Simulation summary

Compound, Symmetry, Functional, Result
UAuGa, P63/mmc, r²SCAN, Ga 4s orbital occupancy per atom 1.1; occupied Ga 4s band center relative to the Fermi level -6.68 eV; Ga 4p orbital occupancy per atom 2.1; occupied Ga 4p band center relative to the Fermi level -2.97 eV
rhombohedral HfZrCu6, R-3, r²SCAN, Hf 5d orbital occupancy per atom 3.4; occupied Hf 5d band center relative to the Fermi level -2.92 eV; Zr 4d orbital occupancy per atom 3.4; occupied Zr 4d band center relative to the Fermi level -2.82 eV; Cu 3d orbital occupancy per atom 9.7; occupied Cu 3d band center relative to the Fermi level -3.66 eV
monoclinic CeGeI6, C2/m, r²SCAN+rVV10, I 5p orbital occupancy per atom 5.1; mean energy of the filled iodine 5p states measured from the valence band edge -1.59 eV
rhombohedral Y2Zn15Ga2, R-3m, r²SCAN, Y 4d orbital occupancy per atom 3.0; occupied Y 4d band center relative to the Fermi level -2.45 eV; Zn 3d orbital occupancy per atom 10; occupied Zn 3d band center relative to the Fermi level -8.04 eV; Ga 4s orbital occupancy per atom 1.4; occupied Ga 4s band center relative to the Fermi level -7.01 eV
rhombohedral Fe6Pd12Au, R-3, r²SCAN, Fe 3d orbital occupancy per atom 6.4; occupied Fe 3d band center relative to the Fermi level -3.60 eV; Pd 4d orbital occupancy per atom 9.3; occupied Pd 4d band center relative to the Fermi level -3.10 eV; Au 5d orbital occupancy per atom 9.7; occupied Au 5d band center relative to the Fermi level -4.42 eV
monoclinic K2BaNpTe4, P2/m, r²SCAN+rVV10, K 3p orbital occupancy per atom 6.0; mean energy of the filled potassium 3p states measured from the valence band edge -13.66 eV; Ba 5p orbital occupancy per atom 6.0; mean energy of the filled barium 5p states measured from the valence band edge -12.59 eV; Np 6d orbital occupancy per atom 2.3; Np 5f orbital occupancy per atom 4.0
Nb2RhGa, Pmmm, r²SCAN, Ga 4p orbital occupancy per atom 2.3; occupied Ga 4p band center relative to the Fermi level -3.32 eV
CrCmOS2, C2/m, r²SCAN, Cr 3d orbital occupancy per atom 4.4; mean energy of the filled chromium 3d states measured from the valence band edge -2.49 eV; occupation number n_6d per Cm atom 1.3; centroid of the occupied Cm 6d PDOS (VBM set to zero) -3.90 eV; occupation number n_5f per Cm atom 7.1; centroid of the occupied Cm 5f PDOS (VBM set to zero) -2.52 eV
triclinic VTe4O12, P1, r²SCAN, V 3d orbital occupancy per atom 3.0; mean energy of the filled vanadium 3d states measured from the valence band edge -3.44 eV; Te 5s orbital occupancy per atom 1.1; mean energy of the filled tellurium 5s states measured from the valence band edge -9.70 eV; Te 5p orbital occupancy per atom 1.5; mean energy of the filled tellurium 5p states measured from the valence band edge -6.30 eV
tetragonal Y2CuAg3, P4mm, r²SCAN, Y 4d orbital occupancy per atom 2.3; occupied Y 4d band center relative to the Fermi level -2.19 eV; Cu 3d orbital occupancy per atom 9.7; occupied Cu 3d band center relative to the Fermi level -2.94 eV; Ag 4d orbital occupancy per atom 9.7; occupied Ag 4d band center relative to the Fermi level -5.26 eV
triclinic MgPd8Te2, P-1, r²SCAN, Pd 4d orbital occupancy per atom 9.4; occupied Pd 4d band center relative to the Fermi level -2.78 eV; Te 5s orbital occupancy per atom 1.7; occupied Te 5s band center relative to the Fermi level -12.86 eV; Te 5p orbital occupancy per atom 3.9; occupied Te 5p band center relative to the Fermi level -5.32 eV
monoclinic Ba2TiO4, -, r²SCAN, Ba 5p orbital occupancy per atom 6.0; mean energy of the filled barium 5p states measured from the valence band edge -10.38 eV; Ti 3d orbital occupancy per atom 2.2; mean energy of the filled titanium 3d states measured from the valence band edge -1.94 eV; O 2p orbital occupancy per atom 5.1; mean energy of the filled oxygen 2p states measured from the valence band edge -1.32 eV
perovskite CuSeO3, Pnma, r²SCAN, Cu 3d orbital occupancy per atom 9.2; mean energy of the filled copper 3d states measured from the valence band edge -2.01 eV; Se 4p orbital occupancy per atom 2.1; mean energy of the filled selenium 4p states measured from the valence band edge -5.29 eV; O 2p orbital occupancy per atom 4.9; mean energy of the filled oxygen 2p states measured from the valence band edge -3.49 eV
Ta3Ru, Immm, r²SCAN, Ta 5d orbital occupancy per atom 4.0; occupied Ta 5d band center relative to the Fermi level -2.51 eV; Ru 4d orbital occupancy per atom 7.2; occupied Ru 4d band center relative to the Fermi level -3.29 eV
Y4Au2In5, P2/m, r²SCAN, In 5p orbital occupancy per atom 2.2; occupied In 5p band center relative to the Fermi level -2.42 eV
monoclinic BaPtV2O8, C2/m, r²SCAN, O 2p orbital occupancy per atom 4.8; mean energy of the filled oxygen 2p states measured from the valence band edge -3.02 eV
monoclinic Ca2AlF8, C2/m, r²SCAN, Al 3p orbital occupancy per atom 0.4; mean energy of the filled aluminum 3p states measured from the valence band edge -3.42 eV; F 2p orbital occupancy per atom 5.7; mean energy of the filled fluorine 2p states measured from the valence band edge -1.79 eV
hexagonal NaMg2RuH7, P6_3/mmc, r²SCAN, Ru 4d orbital occupancy per atom 7.8; mean energy of the filled ruthenium 4d states measured from the valence band edge -1.21 eV; H 1s orbital occupancy per atom 1.4; mean energy of the filled hydrogen 1s states measured from the valence band edge -2.86 eV
Cs4Na2ScGaF12, R-3m, r²SCAN, Cs 5p orbital occupancy per atom 5.9; mean energy of the filled cesium 5p states measured from the valence band edge -4.23 eV; Sc 3d orbital occupancy per atom 1.0; mean energy of the filled scandium 3d states measured from the valence band edge -1.59 eV; Ga 4s orbital occupancy per atom 0.4; mean energy of the filled gallium 4s states measured from the valence band edge -4.16 eV
TaO2, I41/amd, r²SCAN, Ta 5d orbital occupancy per atom 2.8; occupied Ta 5d band center relative to the Fermi level -5.48 eV; O 2p orbital occupancy per atom 4.9; occupied O 2p band center relative to the Fermi level -6.18 eV
tetragonal BiOI, P4/nmm, r²SCAN+rVV10, I 5p orbital occupancy per atom 5.3; mean energy of the filled iodine 5p states measured from the valence band edge -1.24 eV
SrGdCuSe3, Pnma, r²SCAN+rVV10, Gd 5d orbital occupancy per atom 2.0; Gd 4f orbital occupancy per atom 7.1; mean energy of the filled gadolinium 4f states measured from the valence band edge -4.93 eV; Cu 3d orbital occupancy per atom 9.8; mean energy of the filled copper 3d states measured from the valence band edge -1.88 eV; Se 4p orbital occupancy per atom 4.9
Ca2Ag5Ga5, Pmmm, r²SCAN, Ag 4d orbital occupancy per atom 9.8; occupied Ag 4d band center relative to the Fermi level -5.44 eV; Ga 4s orbital occupancy per atom 1.2; occupied Ga 4s band center relative to the Fermi level -6.66 eV; Ga 4p orbital occupancy per atom 2.6; occupied Ga 4p band center relative to the Fermi level -3.22 eV
monoclinic LiAuF4, C2/c, r²SCAN, Au 5d orbital occupancy per atom 8.6; mean energy of the filled gold 5d states measured from the valence band edge -2.68 eV; F 2p orbital occupancy per atom 5.6; mean energy of the filled fluorine 2p states measured from the valence band edge -2.87 eV